First-principles data

## MgCd$_{4}$ZnS$_{6}$ (P3m1, no. 156), Hg dopant on a Cd site (site 3 of 4), 1 out of 16
DFT-LDA results
remark: doubtful: it includes the strain energy of another functional's geometry
ΔE$_{sub}$: 0.8 eV

## Ba3CdF8 (Pm), Lu substituting for Ba (site 1 of 3), 1 in 6
DFT (PBEsol) results
remark: doubtful
ΔE$_{sub}$: 0.2 eV

## In$_{2}$GaAl$_{3}$N$_{6}$ (P3m1, no. 156), Si dopant on an Al site (site 2 of 3), 1 out of 9
DFT (PBE) results
ΔE$_{sub}$: 1.6 eV

## rock-salt YSb (Fm-3m), Ti substituting for Y, 1 in 16
DFT (PBE) results
remark: doubtful: it includes the strain energy of another functional's geometry
ΔE$_{sub}$: 2.3 eV

## MgMnS$_{3}$ (R$\bar{3}$, no. 148), Cr dopant on a Mn site, 1 out of 6
MACE-MPA-0 (machine-learned potential) results
ΔE$_{sub}$: -0.1 eV

## Al$_{5}$BN$_{4}$P$_{2}$ (P3m1, no. 156), S dopant on a P site (3-fold site), 1 out of 8
DFT (r2SCAN) results
remark: doubtful: it includes the strain energy of another functional's geometry
ΔE$_{sub}$: 1.2 eV

## Mg$_{2}$SnSiO$_{6}$ (R3, no. 146), Al dopant on a Si site, 1 out of 4
DFT (r2SCAN) results
ΔE$_{sub}$: 1.8 eV

## rock-salt lead selenide, As dopant on a Se site, 1 out of 16
MACE-MPA-0 (machine-learned potential) results
ΔE$_{sub}$: 1.6 eV